DFT results

When DyPS₄ (I4₁/acd) is calculated with r2SCAN, the mean on site force constant (Dy) is 102 N/m, the mean on site force constant (P) is 399 N/m and the mean on site force constant (S) is 155 N/m.
When Ca₂CdP₂ (Cmc2₁) is calculated with r2SCAN, the largest Pockels coefficient is 1.58 pm/V, the largest n3r is 36.6 pm/V and the largest n3r over the permittivity along the field is 2.20 pm/V.